Relaxed structures from a DFT study of interstitial H near the interface of HfSiO4 on Si(001)

They can include metastable forms and reference structures, such as a clean host or a free molecule. Learned potentials proposed many of the starting structures, and made any amorphous part.

A periodic cell (H5Hf19O88Si123, net moment 1 μB), relaxed in r2SCAN:
235
Lattice="10.8885 0 0 0 10.8885 0 -1.2979 0.0441 32.6726" pbc="T T T"
O 9.251 1.432 0.13
O 1.214 3.939 0.052
O 3.6 6.817 0.062
Si 0.258 5.224 0.445
Si 4.833 5.774 0.428
Si 5.636 10.247 0.434
Si 8.11 2.503 0.623
Si 7.442 8.651 0.609
Si 10.356 0.35 0.678
Si 2.289 2.886 0.734
Si 2.558 7.926 0.715
Si 9.336 4.183 1.72
Si 6.489 1.239 1.754
Si 6.461 6.874 1.78
Si 3.851 9.531 1.84
Si 3.854 4.151 1.891
Si 9.198 9.569 1.868
Si 1.05 1.414 2.031
Si 1.112 6.727 2.049
Si 5.2 2.686 3.138
Si 7.897 5.49 3.076
Si 10.567 8.174 3.209
Si 2.475 10.886 3.216
Si 7.865 0.026 3.265
Si 10.588 2.846 3.276
Si 5.133 8.15 3.266
Si 2.514 5.428 3.372
Si 6.572 4.086 4.485
Si 3.816 1.384 4.563
Si 9.234 1.424 4.588
Si 9.2 6.818 4.552
Si 1.09 9.524 4.557
Si 6.509 9.532 4.603
Si 1.089 4.101 4.67
Si 3.832 6.826 4.684
Si 5.156 0.021 5.943
Si 10.623 0.032 5.905
Si 7.887 2.767 5.941
Si 5.226 5.426 5.93
Si 10.585 5.488 5.945
Si 7.87 8.17 5.947
Si 2.452 2.709 5.966
Si 2.433 8.195 5.973
Si 1.086 1.356 7.324
Si 6.529 1.386 7.285
Si 3.83 4.088 7.286
Si 9.25 4.114 7.32
Si 1.063 6.833 7.306
Si 6.539 6.801 7.329
Si 3.801 9.558 7.328
Si 9.258 9.551 7.264
Si 7.895 0.013 8.629
Si 5.179 2.735 8.649
Si 2.451 5.46 8.625
Si -0.287 8.201 8.647
Si 2.446 0.016 8.701
Si -0.274 2.739 8.671
Si 7.901 5.462 8.699
Si 5.162 8.174 8.678
Si 3.837 1.392 10.027
Si 9.225 1.373 10.012
Si 1.115 4.109 10.012
Si 6.516 4.09 10.03
Si 3.775 6.812 10.027
Si 9.263 6.849 10.032
Si 1.068 9.527 10.03
Si 6.552 9.545 10.02
Si 5.198 0.025 11.38
Si 7.854 2.714 11.389
Si 2.505 2.775 11.377
Si 5.141 5.449 11.377
Si -0.244 5.486 11.359
Si 2.415 8.166 11.403
Si 7.899 8.186 11.409
Si -0.297 10.897 11.356
Si 1.128 1.365 12.629
Si 9.264 4.105 12.649
Si 6.52 6.78 12.724
Si 3.836 9.528 12.697
Si 6.511 1.366 12.818
Si 3.841 4.113 12.824
Si 1.077 6.803 12.813
Si 9.264 9.554 12.777
Si -0.209 2.753 13.915
Si 2.473 0.033 14.01
Si 7.874 5.388 14.035
Si 5.157 8.153 14.071
Si 5.163 2.734 14.238
Si 2.47 5.471 14.195
Si -0.304 8.178 14.16
Si 7.906 10.902 14.152
H 5.414 10.492 14.589
Si 9.336 1.466 15.292
Si 1.035 4.06 15.415
Si 9.075 6.849 15.42
Si 1.159 9.578 15.405
Si 3.652 1.408 15.529
Si 6.41 9.621 15.52
Si 6.606 4.078 15.568
Si 3.848 6.869 15.552
Si -0.123 0.208 16.611
Si -0.521 5.328 16.58
Si 5.606 5.866 16.715
Si 8.359 2.977 16.793
Si 2.741 8.544 16.829
Si 1.994 2.478 16.893
Si 7.301 7.529 16.898
Si 4.877 10.842 16.87
O 9.355 4.218 17.25
O 0.895 1.291 17.387
O 3.848 9.658 17.549
H 9.984 10.342 17.621
O 0.307 6.199 17.671
O 8.208 2.048 18.097
H 5.232 5.505 18.105
O 5.356 0.847 18.157
O 2.074 8.209 18.287
O 2.362 3.006 18.379
O 7.614 7.512 18.508
Hf 0.569 7.178 19.313
O 3.138 0.657 19.642
Si 4.769 1.016 19.648
O -0.331 0.459 19.841
O 9.895 8.57 19.777
Hf 3.183 9.425 19.899
Hf 8.822 1.729 19.96
Hf 1.502 2.11 19.984
O 9.801 5.892 20.015
O 4.142 7.742 20.104
O -0.133 3.268 20.152
O 7.495 0.393 20.311
O 5.078 2.461 20.27
O 4.318 5.056 20.265
O 1.929 6.261 20.327
O 1.255 9.225 20.337
Hf 8.229 7.29 20.381
O 8.305 3.645 20.451
Si -0.247 9.851 20.511
O 5.185 10.545 20.498
Si 9.696 4.394 20.727
Si 3.498 6.379 20.744
Si 4.219 3.635 21.031
O 2.678 3.184 21.104
O 7.583 8.99 21.281
Si 6.61 10.367 21.455
O 7.032 6.227 21.667
O 1.372 0.956 21.894
O 9.322 1.668 22.11
O 3.152 9.765 22.06
O -0.638 9.909 22.075
O 9.938 4.734 22.303
O 3.598 6.577 22.326
O 9.281 7.365 22.358
O 4.877 3.898 22.523
O 5.725 9.249 22.62
Si 2.653 0.303 22.72
O 6.906 0.573 22.666
O 3.824 1.359 22.922
Si 8.011 1.675 23.128
Si 9.646 6.038 23.232
Hf 7.331 8.007 23.209
Hf -0.193 0.401 23.319
Hf 6.537 5.044 23.341
Hf 4.116 8.198 23.331
O 7.324 3.116 23.373
O 5.72 6.968 23.909
O 2.066 7.999 24.028
O 8.235 5.906 24.067
O 1.841 10.908 24.11
Hf 4.561 2.682 24.21
O 0.032 6.184 24.19
O 8.898 1.005 24.358
O 7.829 9.147 24.67
Si 1.332 6.821 24.888
O 5.666 1.302 25.021
O -0.243 10.025 24.959
O 5.612 4.383 25.177
O 2.433 5.668 25.215
O 3.965 9.216 25.167
O 2.996 3.114 25.335
Hf 1.737 9.434 25.729
Hf 8.856 10.328 25.801
Si 2.517 4.393 26.211
O 0.954 7.681 26.209
Si 5.903 1.096 26.585
Si 4.526 9.264 26.692
O 7.442 0.689 26.922
O 1.058 4.281 26.935
O -1.057 1.181 26.952
O 5.65 8.157 27.061
O 5.065 10.722 27.09
Hf 5.705 4.421 27.22
O 1.202 10.63 27.224
O 5.609 2.492 27.307
O 3.579 4.613 27.448
O 8.978 9.177 27.407
O 3.157 9.098 27.524
O 7.624 4.711 27.735
Si 0.207 0.78 27.821
O 1.133 2.019 28.395
O 5.188 6.143 28.645
Si 5.8 7.65 28.62
Hf 8.406 1.1 28.682
Hf 0.597 4.096 28.783
O 9.567 3.207 28.891
Si 8.472 8.893 28.906
Si 8.645 4.601 28.986
O 7.384 7.679 28.996
O 3.542 0.849 29.053
O -0.925 5.612 29.055
O -0.59 0.306 29.186
O 5.249 3.809 29.542
O 7.838 10.268 29.469
Si 2.315 1.698 29.573
O 1.619 5.718 29.639
O 4.908 8.569 29.584
Hf 3.677 5.047 29.697
Hf 3.349 9.781 29.659
O 7.17 2.078 29.784
O -1.085 8.511 29.819
O 2.409 3.31 29.893
O 1.619 8.773 29.922
O 7.721 4.556 30.329
Si 6.546 3.404 30.428
Hf 0.178 7.018 30.393
O 1.583 0.667 30.601
Hf 0.2 10.1 30.735
O 3.985 5.387 31.584
O 3.855 10.264 31.556
O -0.948 6.1 31.715
H 6.568 8.29 31.913
O 6.112 3.195 31.962
O -1.038 10.793 32.037
O 0.406 8.425 32.054
H 1.697 2.225 32.318

A periodic cell (H5Hf19O88Si123, net moment 1 μB), relaxed in r2SCAN:
235
Lattice="10.8885 0 0 0 10.8885 0 -1.2979 0.0441 32.6726" pbc="T T T"
O 9.242 1.435 0.137
O 1.202 3.944 0.06
O 3.59 6.821 0.067
Si 0.249 5.231 0.45
Si 4.824 5.779 0.431
Si 5.626 10.252 0.439
Si 8.102 2.507 0.628
Si 7.431 8.656 0.615
Si 10.348 0.353 0.683
Si 2.278 2.891 0.741
Si 2.549 7.931 0.72
Si 9.325 4.189 1.725
Si 6.478 1.245 1.759
Si 6.45 6.88 1.786
Si 3.84 9.538 1.846
Si 3.843 4.156 1.897
Si 9.188 9.575 1.875
Si 1.039 1.419 2.038
Si 1.101 6.733 2.054
Si 5.188 2.691 3.145
Si 7.885 5.494 3.083
Si 10.555 8.178 3.216
Si 2.463 10.891 3.224
Si 7.852 0.03 3.272
Si 10.576 2.852 3.282
Si 5.122 8.158 3.271
Si 2.502 5.434 3.378
Si 6.559 4.092 4.493
Si 3.802 1.391 4.571
Si 9.22 1.431 4.593
Si 9.186 6.823 4.56
Si 1.075 9.531 4.564
Si 6.495 9.538 4.614
Si 1.076 4.107 4.678
Si 3.82 6.836 4.687
Si 10.605 0.039 5.911
Si 7.873 2.772 5.948
Si 5.212 5.437 5.934
Si 5.14 0.028 5.954
Si 2.438 2.715 5.976
Si 10.571 5.494 5.954
Si 2.421 8.203 5.978
Si 7.856 8.172 5.959
Si 1.065 1.362 7.33
Si 6.513 1.394 7.296
Si 3.817 4.103 7.289
Si 9.233 4.118 7.328
Si 1.051 6.842 7.311
Si 6.523 6.804 7.343
Si 3.782 9.566 7.338
Si 9.239 9.559 7.275
Si 7.869 0.013 8.644
Si 2.435 5.469 8.633
Si 2.424 0.025 8.71
Si -0.295 2.742 8.681
Si 5.166 2.756 8.653
Si 7.887 5.462 8.714
Si -0.297 8.209 8.651
Si 5.145 8.183 8.687
Si 3.815 1.417 10.016
Si 9.204 1.371 10.023
Si 1.096 4.117 10.016
Si 3.763 6.819 10.036
Si 9.254 6.859 10.032
Si 1.048 9.536 10.047
Si 6.525 9.548 10.045
Si 6.506 4.09 10.057
Si 5.153 0.049 11.377
Si 7.838 2.695 11.419
Si 2.484 2.785 11.377
Si -0.266 5.49 11.361
Si 5.129 5.46 11.393
Si 2.391 8.159 11.413
Si 7.885 8.178 11.419
Si -0.332 10.895 11.379
Si 1.094 1.385 12.626
Si 9.248 4.107 12.657
Si 6.518 6.78 12.746
Si 3.763 9.584 12.691
Si 3.821 4.124 12.823
Si 1.051 6.807 12.818
Si 9.217 9.557 12.806
Si 6.47 1.353 12.851
H 6.162 9.335 13.116
Si -0.215 2.775 13.926
Si 2.413 0.054 14.015
Si 7.86 5.375 14.046
Si 5.295 8.36 14.057
Si 5.144 2.754 14.24
Si 2.477 5.503 14.191
Si -0.329 8.178 14.165
Si 7.848 10.877 14.227
Si 9.321 1.476 15.285
Si 1.067 4.06 15.421
Si 9.078 6.825 15.425
Si 1.131 9.574 15.414
Si 3.664 1.384 15.505
Si 3.872 6.925 15.506
Si 6.593 4.077 15.587
Si 6.561 9.526 15.765
Si -0.142 0.218 16.61
Si -0.502 5.314 16.582
Si 5.617 5.908 16.684
Si 8.359 2.978 16.799
Si 2.736 8.549 16.818
Si 4.899 10.81 16.841
Si 2.015 2.456 16.891
Si 7.331 7.548 16.903
O 9.363 4.213 17.253
O 0.896 1.289 17.374
O 3.842 9.662 17.535
H 9.959 10.368 17.627
O 0.312 6.199 17.672
O 5.341 0.853 18.121
O 8.21 2.046 18.101
H 5.18 5.582 18.065
O 2.085 8.202 18.281
O 2.38 2.989 18.375
O 7.64 7.506 18.514
Hf 0.581 7.175 19.314
O 3.144 0.652 19.636
Si 4.775 1.013 19.622
O -0.316 0.458 19.84
O 9.908 8.569 19.777
Hf 3.195 9.422 19.89
Hf 8.835 1.728 19.959
Hf 1.514 2.107 19.986
O 9.818 5.89 20.021
O 4.156 7.74 20.097
O -0.119 3.267 20.155
O 7.509 0.389 20.303
O 5.088 2.455 20.252
O 4.335 5.054 20.257
O 1.945 6.257 20.323
O 1.268 9.222 20.333
O 8.319 3.644 20.45
Hf 8.244 7.288 20.381
Si -0.233 9.849 20.509
O 5.199 10.543 20.473
Si 9.71 4.392 20.73
Si 3.514 6.376 20.738
Si 4.236 3.63 21.02
O 2.695 3.182 21.1
O 7.594 8.99 21.279
Si 6.619 10.366 21.444
O 7.042 6.226 21.669
O 1.381 0.957 21.892
O 9.33 1.665 22.108
O 3.163 9.765 22.054
O -0.625 9.908 22.073
O 9.946 4.732 22.308
O 3.613 6.577 22.32
O 9.29 7.364 22.362
O 4.893 3.891 22.513
O 5.731 9.25 22.611
Si 2.662 0.3 22.717
O 6.91 0.575 22.655
O 3.831 1.357 22.921
Si 8.016 1.674 23.124
Si 9.654 6.036 23.236
Hf 7.338 8.009 23.205
Hf -0.186 0.4 23.318
Hf 6.547 5.043 23.34
Hf 4.124 8.198 23.328
O 7.335 3.116 23.372
O 5.728 6.971 23.909
O 2.074 7.997 24.025
O 8.243 5.904 24.07
O 1.848 10.904 24.105
Hf 4.565 2.684 24.205
O 0.041 6.181 24.192
O 8.901 1 24.354
O 7.832 9.148 24.669
Si 1.34 6.821 24.887
O 5.675 1.309 25.018
O -0.237 10.025 24.958
O 5.616 4.385 25.175
O 2.442 5.669 25.217
O 3.97 9.215 25.167
O 3.002 3.114 25.333
Hf 1.742 9.436 25.727
Hf 8.86 10.327 25.801
Si 2.522 4.392 26.211
O 0.962 7.682 26.207
Si 5.908 1.1 26.582
Si 4.529 9.269 26.692
O 7.445 0.686 26.921
O 1.062 4.282 26.935
O -1.056 1.182 26.951
O 5.654 8.166 27.065
O 5.061 10.731 27.085
Hf 5.707 4.424 27.218
O 1.205 10.633 27.221
O 5.618 2.495 27.308
O 3.582 4.611 27.45
O 8.98 9.175 27.407
O 3.16 9.101 27.525
O 7.625 4.717 27.737
Si 0.208 0.781 27.82
O 1.132 2.02 28.396
O 5.186 6.147 28.646
Si 5.8 7.653 28.624
Hf 8.407 1.103 28.681
Hf 0.598 4.099 28.782
O 9.568 3.21 28.89
Si 8.472 8.895 28.906
Si 8.646 4.603 28.988
O 7.385 7.681 29
O 3.539 0.85 29.059
O -0.924 5.615 29.058
O -0.59 0.306 29.185
O 5.25 3.812 29.544
O 7.839 10.271 29.468
Si 2.312 1.7 29.577
O 1.619 5.721 29.64
O 4.907 8.571 29.588
Hf 3.678 5.049 29.699
Hf 3.348 9.781 29.661
O 7.172 2.079 29.786
O -1.086 8.513 29.822
O 2.409 3.312 29.895
O 1.615 8.777 29.925
O 7.722 4.556 30.332
Si 6.547 3.405 30.43
Hf 0.177 7.021 30.396
O 1.578 0.673 30.607
Hf 0.196 10.105 30.74
O 3.978 5.392 31.588
O 3.848 10.266 31.56
O -0.952 6.105 31.718
H 6.558 8.297 31.919
O 6.108 3.197 31.963
O -1.045 10.798 32.041
O 0.4 8.43 32.058
H 1.685 2.231 32.324

A periodic cell (H5Hf19O88Si123, net moment 1 μB), relaxed in r2SCAN:
235
Lattice="10.8885 0 0 0 10.8885 0 -1.2979 0.0441 32.6726" pbc="T T T"
O 9.242 1.427 0.137
O 1.202 3.936 0.058
O 3.59 6.814 0.067
Si 0.249 5.224 0.448
Si 4.824 5.772 0.43
Si 5.627 10.244 0.438
Si 8.102 2.5 0.627
Si 7.431 8.649 0.615
Si 10.348 0.346 0.682
Si 2.278 2.883 0.74
Si 2.549 7.925 0.719
Si 9.326 4.182 1.725
Si 6.478 1.237 1.758
Si 6.45 6.872 1.786
Si 3.842 9.529 1.845
Si 3.843 4.149 1.896
Si 9.189 9.567 1.874
Si 1.04 1.412 2.037
Si 1.102 6.725 2.054
Si 5.187 2.683 3.143
Si 7.886 5.487 3.081
Si 10.555 8.17 3.216
Si 2.465 10.884 3.222
Si 7.854 0.022 3.271
Si 10.577 2.845 3.282
Si 5.123 8.15 3.273
Si 2.503 5.426 3.378
Si 6.56 4.084 4.489
Si 3.802 1.384 4.57
Si 9.221 1.423 4.593
Si 9.187 6.815 4.56
Si 1.079 9.523 4.561
Si 6.498 9.529 4.614
Si 1.076 4.099 4.679
Si 3.82 6.827 4.688
Si 10.609 0.029 5.907
Si 7.875 2.767 5.946
Si 5.213 5.425 5.932
Si 5.143 0.023 5.951
Si 2.438 2.707 5.977
Si 10.572 5.487 5.956
Si 2.42 8.195 5.979
Si 7.859 8.163 5.961
Si 1.064 1.353 7.331
Si 6.515 1.392 7.293
Si 3.816 4.094 7.29
Si 9.234 4.111 7.331
Si 1.049 6.835 7.315
Si 6.525 6.789 7.341
Si 9.249 9.548 7.271
Si 3.787 9.559 7.333
Si 7.884 0.014 8.627
Si 2.437 5.463 8.634
Si 2.423 0.011 8.706
Si -0.293 2.737 8.684
Si 5.167 2.749 8.656
Si 7.886 5.449 8.722
Si -0.298 8.2 8.662
Si 5.147 8.171 8.678
Si 3.813 1.404 10.01
Si 9.205 1.364 10.027
Si 1.1 4.11 10.019
Si 3.764 6.816 10.036
Si 9.249 6.846 10.044
Si 6.547 9.538 10.008
Si 6.498 4.082 10.071
Si 1.06 9.521 10.053
Si 5.164 0.015 11.327
Si 7.833 2.683 11.423
Si 2.494 2.783 11.382
Si -0.263 5.479 11.371
Si 5.137 5.478 11.401
Si 2.408 8.156 11.43
Si 7.886 8.191 11.418
Si -0.313 10.895 11.37
Si 1.104 1.382 12.627
Si 9.231 4.103 12.663
Si 3.826 9.554 12.7
Si 3.819 4.144 12.822
Si 1.057 6.799 12.827
Si 6.493 6.833 12.762
Si 9.248 9.552 12.792
Si 6.384 1.26 12.94
H 5.506 0.292 13.901
Si -0.222 2.764 13.927
Si 2.451 0.053 13.998
Si 7.853 5.407 14.042
Si 5.178 8.258 14.135
Si 2.463 5.487 14.207
Si -0.317 8.177 14.171
Si 7.906 10.843 14.237
Si 5.129 2.801 14.264
Si 9.338 1.462 15.305
Si 1.056 4.043 15.424
Si 9.084 6.828 15.435
Si 1.159 9.579 15.399
Si 3.662 1.4 15.513
Si 3.861 6.886 15.545
Si 6.606 4.095 15.588
Si 6.539 9.495 15.696
Si -0.118 0.202 16.621
Si -0.5 5.309 16.584
Si 5.62 5.889 16.725
Si 8.359 2.975 16.801
Si 2.742 8.539 16.821
Si 4.906 10.804 16.822
Si 2.012 2.451 16.9
Si 7.321 7.548 16.9
O 9.362 4.21 17.255
O 0.901 1.28 17.402
O 3.855 9.651 17.521
H 9.984 10.334 17.625
O 0.32 6.193 17.671
O 5.358 0.827 18.115
O 8.202 2.046 18.103
H 5.231 5.527 18.11
O 2.074 8.221 18.284
O 2.376 2.998 18.379
O 7.631 7.534 18.513
Hf 0.578 7.174 19.313
O 3.146 0.647 19.62
Si 4.778 1.004 19.61
O -0.322 0.455 19.842
O 9.907 8.567 19.778
Hf 3.191 9.42 19.892
Hf 8.831 1.727 19.961
Hf 1.509 2.099 19.979
O 9.811 5.89 20.013
O 4.151 7.736 20.089
O 5.084 2.449 20.237
O -0.123 3.263 20.151
O 7.504 0.39 20.305
O 4.328 5.048 20.255
O 1.941 6.255 20.32
O 1.265 9.22 20.344
Hf 8.239 7.291 20.376
O 8.316 3.643 20.451
Si -0.236 9.847 20.513
O 5.194 10.539 20.474
Si 9.707 4.392 20.725
Si 3.511 6.373 20.735
Si 4.233 3.621 21.013
O 2.692 3.169 21.096
O 7.592 8.99 21.28
Si 6.614 10.365 21.445
O 7.038 6.226 21.664
O 1.379 0.95 21.889
O 9.327 1.664 22.11
O 3.162 9.761 22.055
O -0.632 9.906 22.076
O 9.948 4.732 22.302
O 3.612 6.575 22.316
O 9.287 7.363 22.359
O 4.893 3.883 22.505
O 5.728 9.247 22.611
Si 2.659 0.296 22.716
O 6.907 0.572 22.657
O 3.829 1.353 22.92
Si 8.013 1.671 23.125
Si 9.652 6.035 23.231
Hf 7.336 8.005 23.203
Hf -0.188 0.398 23.318
Hf 6.543 5.042 23.332
Hf 4.122 8.194 23.327
O 7.33 3.113 23.372
O 5.727 6.967 23.906
O 2.072 7.993 24.024
O 8.24 5.9 24.064
O 1.846 10.901 24.105
Hf 4.567 2.68 24.201
O 0.036 6.18 24.191
O 8.898 0.997 24.355
O 7.831 9.143 24.668
Si 1.337 6.817 24.886
O 5.672 1.303 25.018
O -0.239 10.022 24.958
O 5.614 4.382 25.171
O 2.438 5.664 25.214
O 3.968 9.211 25.167
O 3.003 3.111 25.329
Hf 1.74 9.432 25.726
Hf 8.858 10.323 25.8
Si 2.522 4.387 26.208
O 0.96 7.678 26.206
Si 5.906 1.095 26.582
Si 4.527 9.265 26.692
O 7.443 0.682 26.921
O 1.062 4.275 26.932
O -1.057 1.177 26.951
O 5.653 8.161 27.064
O 5.06 10.726 27.086
Hf 5.706 4.42 27.213
O 1.203 10.627 27.222
O 5.617 2.491 27.306
O 3.582 4.607 27.447
O 8.978 9.171 27.406
O 3.159 9.096 27.526
O 7.624 4.712 27.735
Si 0.207 0.775 27.82
O 1.131 2.015 28.395
O 5.186 6.141 28.644
Si 5.799 7.648 28.622
Hf 8.405 1.097 28.68
Hf 0.597 4.093 28.779
O 9.567 3.205 28.889
Si 8.471 8.889 28.905
Si 8.644 4.598 28.986
O 7.383 7.675 28.999
O 3.538 0.844 29.058
O -0.925 5.61 29.056
O -0.591 0.301 29.185
O 5.249 3.806 29.545
O 7.838 10.265 29.468
Si 2.311 1.694 29.576
O 1.618 5.715 29.637
O 4.906 8.565 29.588
Hf 3.678 5.043 29.697
Hf 3.347 9.775 29.66
O 7.171 2.073 29.786
O -1.087 8.507 29.82
O 2.407 3.307 29.894
O 1.615 8.77 29.925
O 7.721 4.552 30.329
Si 6.546 3.4 30.429
Hf 0.177 7.015 30.394
O 1.577 0.667 30.605
Hf 0.195 10.099 30.738
O 3.977 5.385 31.586
O 3.848 10.26 31.56
O -0.951 6.098 31.718
H 6.559 8.287 31.92
O 6.109 3.192 31.963
O -1.045 10.792 32.04
O 0.4 8.424 32.057
H 1.686 2.223 32.323

A periodic cell (H5Hf19O88Si123, charge -1), relaxed in r2SCAN:
235
Lattice="10.8885 0 0 0 10.8885 0 -1.2979 0.0441 32.6726" pbc="T T T"
O 9.252 1.437 0.132
O 1.214 3.945 0.055
O 3.596 6.821 0.058
Si 4.83 5.779 0.43
Si 5.633 10.251 0.436
Si 0.257 5.229 0.453
Si 8.111 2.506 0.63
Si 7.44 8.657 0.617
Si 10.355 0.354 0.685
Si 2.287 2.892 0.744
Si 2.556 7.93 0.719
Si 9.334 4.189 1.728
Si 6.486 1.244 1.758
Si 6.458 6.879 1.786
Si 3.849 9.537 1.843
Si 3.851 4.158 1.9
Si 9.196 9.576 1.878
Si 1.048 1.42 2.039
Si 1.11 6.733 2.055
Si 5.198 2.692 3.147
Si 7.896 5.497 3.086
Si 2.475 0.004 3.225
Si 10.565 8.18 3.22
Si 7.86 0.032 3.275
Si 10.587 2.853 3.287
Si 5.131 8.159 3.274
Si 2.512 5.436 3.383
Si 6.57 4.093 4.494
Si 3.812 1.393 4.575
Si 9.23 1.432 4.597
Si 9.199 6.825 4.566
Si 1.09 9.532 4.566
Si 6.507 9.538 4.619
Si 1.086 4.11 4.685
Si 3.829 6.837 4.693
Si 10.622 0.042 5.912
Si 5.226 5.438 5.936
Si 5.149 0.028 5.956
Si 2.451 2.72 5.984
Si 7.884 2.776 5.952
Si 10.584 5.498 5.965
Si 2.43 8.204 5.988
Si 7.873 8.177 5.967
Si 1.08 1.363 7.337
Si 6.521 1.397 7.296
Si 3.827 4.113 7.299
Si 9.245 4.121 7.336
Si 1.061 6.846 7.33
Si 6.536 6.805 7.346
Si 3.794 9.566 7.347
Si 9.269 9.559 7.281
Si 7.894 0.022 8.63
Si 2.428 0.017 8.72
Si -0.278 2.748 8.687
Si 5.176 2.759 8.658
Si 2.46 5.488 8.654
Si 7.899 5.466 8.723
Si -0.272 8.222 8.682
Si 5.152 8.173 8.691
Si 3.825 1.41 10.014
Si 9.215 1.378 10.022
Si 1.114 4.127 10.023
Si 9.266 6.861 10.05
Si 6.551 9.548 10.011
Si 6.515 4.093 10.061
Si 3.758 6.854 10.076
Si 1.099 9.516 10.093
Si 5.221 0.069 11.328
Si 7.853 2.706 11.423
Si 2.493 2.781 11.385
Si -0.226 5.516 11.381
Si 5.135 5.467 11.39
Si 7.886 8.191 11.422
Si -0.322 10.89 11.361
Si 2.533 8.28 11.523
Si 1.071 1.392 12.619
Si 9.26 4.13 12.645
Si 6.483 1.351 12.844
Si 3.828 4.129 12.827
Si 6.505 6.795 12.752
Si 1.112 6.853 12.806
Si 9.235 9.562 12.802
Si 4.033 9.772 12.944
Si -0.245 2.767 13.917
Si 2.366 0.09 14.033
Si 7.863 5.386 14.027
H 4.947 10.731 13.963
Si 5.139 2.742 14.232
Si 2.46 5.481 14.197
Si -0.32 8.173 14.161
Si 5.216 8.173 14.162
Si 7.845 10.858 14.209
Si 9.319 1.449 15.291
Si 1.041 4.041 15.408
Si 9.077 6.822 15.42
Si 1.121 9.578 15.423
Si 3.642 1.395 15.514
Si 6.594 4.077 15.559
Si 3.861 6.844 15.563
Si 6.523 9.479 15.688
Si -0.135 0.221 16.64
Si -0.514 5.301 16.564
Si 5.632 5.867 16.734
Si 8.347 2.971 16.778
Si 2.734 8.521 16.805
Si 4.886 10.79 16.802
Si 2.013 2.469 16.891
Si 7.323 7.549 16.889
O 9.351 4.203 17.246
O 0.893 1.3 17.43
O 3.837 9.638 17.536
O 0.302 6.174 17.671
H 9.949 10.385 17.655
O 5.349 0.811 18.104
O 8.189 2.057 18.099
H 5.29 5.477 18.125
O 2.075 8.191 18.279
O 2.365 3.023 18.379
O 7.636 7.517 18.511
Hf 0.57 7.163 19.296
O 3.137 0.643 19.613
Si 4.77 0.996 19.593
O -0.333 0.455 19.845
O 9.904 8.56 19.777
Hf 3.184 9.408 19.841
Hf 8.819 1.731 19.943
Hf 1.494 2.089 19.938
O 9.801 5.883 20.018
O -0.141 3.254 20.146
O 4.136 7.728 20.108
O 5.074 2.442 20.228
O 7.499 0.387 20.3
O 4.307 5.041 20.256
O 1.92 6.249 20.328
O 1.264 9.232 20.321
Hf 8.236 7.288 20.361
O 8.302 3.64 20.463
Si -0.239 9.844 20.503
O 5.188 10.534 20.465
Si 9.698 4.385 20.726
Si 3.49 6.363 20.74
Si 4.212 3.607 21
O 2.676 3.149 21.085
O 7.585 8.986 21.273
Si 6.606 10.361 21.431
O 7.029 6.223 21.662
O 1.366 0.945 21.885
O 3.154 9.754 22.045
O 9.318 1.658 22.109
O -0.633 9.895 22.069
O 9.945 4.726 22.303
O 3.593 6.559 22.324
O 9.276 7.358 22.366
O 4.878 3.873 22.495
O 5.721 9.241 22.603
Si 2.648 0.287 22.701
O 6.896 0.564 22.65
O 3.819 1.342 22.921
Si 8.001 1.665 23.118
Si 9.64 6.027 23.232
Hf 7.324 8.001 23.192
Hf -0.196 0.396 23.301
Hf 6.529 5.041 23.313
Hf 4.104 8.195 23.304
O 7.308 3.102 23.368
O 5.715 6.962 23.894
O 2.055 7.99 24.018
O 8.227 5.881 24.062
O 1.839 10.892 24.096
Hf 4.566 2.671 24.186
O 0.021 6.173 24.2
O 8.884 0.991 24.351
O 7.823 9.131 24.668
Si 1.325 6.814 24.884
O 5.671 1.298 25.014
O -0.246 10.021 24.953
O 5.607 4.379 25.168
O 2.429 5.663 25.212
O 3.959 9.202 25.157
O 3.004 3.11 25.321
Hf 1.731 9.431 25.713
Hf 8.851 10.318 25.788
Si 2.522 4.384 26.201
O 0.953 7.677 26.204
Si 5.902 1.091 26.577
Si 4.519 9.259 26.681
O 7.439 0.676 26.921
O -1.06 1.178 26.949
O 1.063 4.269 26.93
O 5.648 8.157 27.055
O 5.055 10.72 27.076
Hf 5.704 4.415 27.201
O 1.205 10.633 27.21
O 5.614 2.486 27.304
O 3.582 4.605 27.441
O 8.98 9.174 27.403
O 3.155 9.093 27.52
O 7.625 4.708 27.727
Si 0.206 0.774 27.814
O 1.128 2.013 28.395
O 5.189 6.137 28.637
Si 5.8 7.645 28.613
Hf 8.406 1.092 28.675
Hf 0.598 4.093 28.778
O 9.568 3.204 28.884
Si 8.474 8.888 28.901
Si 8.645 4.597 28.978
O 7.384 7.674 28.988
O 3.535 0.843 29.055
O -0.924 5.608 29.05
O -0.589 0.295 29.179
O 5.248 3.802 29.546
O 7.839 10.262 29.466
Si 2.309 1.694 29.575
O 1.619 5.715 29.634
O 4.908 8.561 29.58
Hf 3.681 5.042 29.695
Hf 3.351 9.774 29.659
O 7.174 2.073 29.78
O -1.086 8.505 29.818
O 2.407 3.307 29.889
O 1.618 8.774 29.921
O 7.721 4.553 30.321
Si 6.549 3.399 30.427
Hf 0.18 7.016 30.398
O 1.575 0.671 30.608
Hf 0.196 10.1 30.74
O 3.978 5.39 31.581
O 3.856 10.262 31.553
O -0.948 6.099 31.715
H 6.568 8.297 31.92
O 6.117 3.194 31.961
O -1.042 10.796 32.039
O 0.403 8.426 32.054
H 1.696 2.234 32.326
